Computed values

[r²SCAN] ClLa6N3S4 in Pnma: electron mass (along b) = 0.94 m_e, electron mass (along a) = 1.5 m_e, electron mass (along c) = 1.7 m_e
[r²SCAN] Al2CuNi3 in Cmmm: states at the Fermi level per eV per atom of its element (Ni 3d) = 0.47, states at the Fermi level per eV per atom of its element (Cu 3d) = 0.19, states at the Fermi level per eV per atom of its element (Al 3p) = 0.26
[r2SCAN+rVV10] Ta2TeSe3 in P-6m2: site moments (Te) = 0.03 μB
[r²SCAN] Tl2Mn2VSe4 in C2/m: calculated band gap = 1.11 eV
[r²SCAN] C15 LuNi2: absorption of a small sphere in water (400 to 700 nm) = 15 μm²/μm³, absorption of a small sphere in water (700 to 1350 nm) = 4.2 μm²/μm³
[r²SCAN] NiPZn in F-43m: plasma frequency = 6.52 eV, rms Fermi velocity = 7.22 ×10⁵ m/s, resistivity times mean free path = 8.53 ×10⁻¹⁶ Ω m²
[HSE] Bi2CaO10P2 in Fdd2: calculated least direct gap = 3.10 eV, calculated band gap with spin-orbit coupling = 2.56 eV, calculated least direct gap with spin-orbit coupling = 2.58 eV
[r2SCAN+U] AsNiO6Sr2 in Fm-3m: interband ε2 (3 eV) = 0.05, interband ε2 (5 eV) = 1.1
[r²SCAN] CdO6Sb2 in P-31m: mean electron effective mass = 0.27 electron masses
[r²SCAN] Cr2GaV in Ama2: states at the Fermi level per eV per atom of its element (V 3d) = 0.74, states at the Fermi level per eV per atom of its element (Cr 3d) = 0.45, states at the Fermi level per eV per atom of its element (Ga 4s) = 0.032, states at the Fermi level per eV per atom of its element (Ga 4p) = 0.21
[r²SCAN] Ag2Au3Sn2 in C2/m: interband ε2 (3 eV) = 9.3, interband ε2 (5 eV) = 4.1
[r²SCAN] Sr2IrPt3Sn4 in P-4m2: electrons per atom (filled shells, Sn 5p) = 2.9, band centre from the Fermi level (filled shells, Sn 5p) = -3.43 eV
[r²SCAN] CuZn2 in Cmcm: bulk modulus = 121 GPa
[r²SCAN] CrRu2V5 in I4/mmm: shear modulus = 108 GPa, Young's modulus = 276 GPa, Poisson ratio = 0.28, density = 8.12 g/cm³, hydrostatic bulk modulus = 213 GPa, universal anisotropy index = 0.39
[r²SCAN] CEu2O5 in Cmcm: site moments (Eu) = 5.98 μB
[r²SCAN] hexagonal Ge5Y3 in P-62c: resistivity times mean free path along worst axis = 39.4 ×10⁻¹⁶ Ω m²